Simulation summary

[r2SCAN+U] tetragonal CuF6K2Mn in No. 123: formation energy from the elements = -2.71 eV atom⁻¹